Computed values

the gas-phase dissociative ionization e⁻ + Ta(NtBu)(NEt2)2 → Ta(NEt2)2⁺ (rearranged) + NtBu + 2 e⁻ was studied in ωB97M-V//ωB97X-D3(BJ) (remark: not checked against measurements; a ground state's spin is unsure; spin-contaminated), where its 0 K thermochemical limit for the reaction equals 11.36 eV.
Within CCSD(T)//ωB97X-D3(BJ), the gas-phase dissociative ionization e⁻ + CH2FCF2 → CH2=CF2 + F⁺ + 2 e⁻ (parent molecule: 1,1,2-trifluoroethyl radical) (remark: not checked against measurements) is found to have a 0 K thermochemical limit for the reaction of 19.23 eV.
dissociative electron attachment to gas-phase WSCl3 yielding S⁻ and WCl3 was studied in B2GP-PLYP-D3(BJ)//ωB97X-D3(BJ) (remark: not checked against measurements), where its 0 K thermochemical limit for the reaction equals 3.26 eV.
the electron-impact fragmentation of WF(OH) gas into the cation W(OH)⁺ and the atomic anion F⁻ was studied in PBE0-D3(BJ)//ωB97X-D3(BJ) (remark: not checked against measurements; a ground state's spin is unsure), where its 0 K thermochemical limit for the reaction equals 10.16 eV.
Within CCSD(T)//ωB97X-D3(BJ), the gas-phase EI fragmentation SiBrI2 + e⁻ → [SiI2]⁺ + Br + 2e⁻ (remark: not checked against measurements) is found to have a 0 K thermochemical limit for the reaction of 10.88 eV.
Within B2GP-PLYP-D3(BJ)//ωB97X-D3(BJ), O2CH⁻ formation via the gas-phase ion-pair process Mo(O2CH) + e → O2CH⁻ + Mo⁺ + e (remark: not checked against measurements) is found to have a 0 K thermochemical limit for the reaction of 7.29 eV.
Within PBE0-D3(BJ)//ωB97X-D3(BJ), gas-phase CF3⁺ formation via e⁻ + SiH3(CF3) → SiH3 + CF3⁺ + 2e⁻ (remark: not checked against measurements) is found to have a 0 K thermochemical limit for the reaction of 12.49 eV.
the gas-phase dissociative ionization e⁻ + SiMe(NMe2)2 → Si(NMe2)2 + CH3⁺ + 2 e⁻ was studied in r2SCAN-D4//ωB97X-D3(BJ) (remark: not checked against measurements), where its 0 K thermochemical limit for the reaction equals 11.95 eV.
Within PBE0-D3(BJ)//ωB97X-D3(BJ), dissociative electron attachment to gas-phase CF3CH2CH3 yielding F⁻ and CH3CH2CF2 (parent molecule: 1,1,1-trifluoropropane) (remark: not checked against measurements) is found to have a 0 K thermochemical limit for the reaction of 2.06 eV.
Within B2GP-PLYP-D3(BJ)//ωB97X-D3(BJ), the gas-phase dissociative electron attachment e⁻ + VO(OMe)2 → VO(OMe) + OCH3⁻ (remark: not checked against measurements) is found to have a 0 K thermochemical limit for the reaction of 3.03 eV.
Within B2GP-PLYP-D3(BJ)//ωB97X-D3(BJ), dissociative electron attachment to gas-phase GaBr3 yielding Br⁻ and GaBr2 (remark: not checked against measurements) is found to have a 0 K thermochemical limit for the reaction of 0.25 eV.
the gas-phase dissociative electron attachment e⁻ + ZnMe(OPh) → Zn(OPh)⁻ + CH3 was studied in PBE0-D3(BJ)//ωB97X-D3(BJ) (remark: not checked against measurements), where its 0 K thermochemical limit for the reaction equals 0.92 eV.
Within CCSD(T)//ωB97X-D3(BJ), the gas-phase dissociative ionization e⁻ + SiH3(StBu) → SiH2(StBu) + H⁺ + 2 e⁻ (remark: not checked against measurements) is found to have a 0 K thermochemical limit for the reaction of 17.39 eV.
the gas-phase dissociative ionization e⁻ + GaMeBr2 → GaMeBr⁺ + Br + 2 e⁻ was studied in ωB97M-V//ωB97X-D3(BJ) (remark: not checked against measurements), where its 0 K thermochemical limit for the reaction equals 10.55 eV.
dissociative electron attachment to gas-phase LaF producing La⁻ and F was studied in PBE0-D3(BJ)//ωB97X-D3(BJ) (remark: not checked against measurements; an atom's spin-orbit lowering may be too small), where its 0 K thermochemical limit for the reaction equals 6.10 eV.
Within PBE0-D3(BJ)//ωB97X-D3(BJ), ion-pair production in the gas phase (e + InH3(OH2) → H2O⁺ + InH3⁻ + e) (remark: not checked against measurements) is found to have a 0 K thermochemical limit for the reaction of 12.23 eV.
Within CCSD(T)//ωB97X-D3(BJ), the reaction MoBr(CO)2(g) + e⁻ → Mo(CO)2⁻(g) + Br(g) (remark: not checked against measurements; a ground state's spin is unsure) is found to have a 0 K thermochemical limit for the reaction of 2.26 eV.
Within r2SCAN-D4//ωB97X-D3(BJ), the gas-phase dissociative ionization e⁻ + Ti(SH)2 → Ti(SH) + SH⁺ + 2 e⁻ (remark: not checked against measurements) is found to have a 0 K thermochemical limit for the reaction of 14.08 eV.
Within B2GP-PLYP-D3(BJ)//ωB97X-D3(BJ), the gas-phase dissociative ionization e⁻ + WO2H2 → W(O)H2 + O⁺ + 2 e⁻ (remark: not checked against measurements) is found to have a 0 K thermochemical limit for the reaction of 21.35 eV.
the reaction (CF3)2CHOH(g) + e⁻ → CF3CH(CF2)OH⁻(g) + F(g) (parent molecule: hexafluoroisopropanol) was studied in CCSD(T)//ωB97X-D3(BJ) (remark: not checked against measurements), where its 0 K thermochemical limit for the reaction equals 3.63 eV.
Within PBE0-D3(BJ)//ωB97X-D3(BJ), the gas-phase EI fragmentation Al(NH3) + e⁻ → [NH3]⁺ + Al + 2e⁻ (remark: not checked against measurements; a structure keeps a stray imaginary mode) is found to have a 0 K thermochemical limit for the reaction of 10.59 eV.
Within r2SCAN-D4//ωB97X-D3(BJ), the reaction PHBr2(g) + e⁻ → PHBr⁻(g) + Br(g) (remark: not checked against measurements) is found to have a 0 K thermochemical limit for the reaction of 1.25 eV.
Within B2GP-PLYP-D3(BJ)//ωB97X-D3(BJ), the gas-phase dissociative ionization e⁻ + BCl2(OtBu) → BCl2 + OtBu⁺ (rearranged) + 2 e⁻ (remark: not checked against measurements) is found to have a 0 K thermochemical limit for the reaction of 11.65 eV.
the gas-phase dissociative electron attachment e⁻ + CH3F → CH2F + H⁻ was studied in B2GP-PLYP-D3(BJ)//ωB97X-D3(BJ) (remark: not checked against measurements), where its 0 K thermochemical limit for the reaction equals 3.69 eV.